Simulation summary

We ran r²SCAN on a Cd interstitial in tetragonal Ru2Ge3 in P-4c2 (remark: may include the filling of a band) and found that its binding energy of one added Cd atom is -3.44 eV.
We ran r²SCAN on a Cd interstitial in monoclinic Zr4N5 in C2/m (remark: with one Zr atom pushed out of its site, with the framework broken) and found that its binding energy of one added Cd atom is -1.90 eV.
We ran r2SCAN+rVV10 on a Cd interstitial in cubic Sc3SbTe3 in I4132 and found that its binding energy of one added Cd atom is -0.61 eV, its volume that one added Cd atom takes up is 12.0 Å³ and its change of the cell's net moment with one Cd atom added is 0.00 μB.